Q: What does r²SCAN+U give for K₂WCl₂F₄ (C2/m)?
A: The energy of formation is -2.55 eV/atom.

Task: estimate the r²SCAN result for Sc3CoSn3 (C2/m).
Answer: energy of formation -0.53 eV/atom

Q: What does r²SCAN give for TaNbVW (Pmmm)?
A: The energy of formation is -0.04 eV/atom.

Task: estimate the r²SCAN result for BiMg₂SbO₆ (R3).
Answer: energy of formation -2.06 eV/atom

Q: What does r²SCAN give for Y₆AgAl₃ (P2₁/m)?
A: The energy of formation is -0.30 eV/atom.

Task: estimate the r²SCAN+rVV10 result for CoTaTe₂ (P2₁/c).
Answer: energy of formation -0.30 eV/atom

Q: What does r²SCAN give for LiAcMn₂H₈ (R-3)?
A: The energy of formation is -0.32 eV/atom.

Q: What does r²SCAN give for EuAl2CmO6 (Imm2)?
A: The energy of formation is -3.37 eV/atom.

Q: What does r²SCAN give for BaSr7Ca5 (Imm2)?
A: The energy of formation is 0.04 eV/atom.

Q: What does r²SCAN+U give for Ba2Tb2Cu2Ti2O11 (P4/mmm)?
A: The energy of formation is -2.97 eV/atom.

Q: What does r²SCAN+rVV10 give for C24H18N10O10 (P-1)?
A: The energy of formation is -0.10 eV/atom.

Task: estimate the r²SCAN+rVV10 result for InTe₅ (Cm).
Answer: energy of formation -0.08 eV/atom